Simulation summary

r²SCAN run on Mo₂O₃ in No. 167, plane: (0 0 1), along: 1 0 0 finished: ideal shear strength of the (001) planes along a = 32.6 GPa, shear strain at the peak stress = 18 %
r²SCAN run on Ti₃ZnC₂ MAX phase, plane: (0 0 1), along: 1 0 0 finished: ideal shear strength of the (001) planes along a = 3.3 GPa, shear strain at the peak stress = 6 %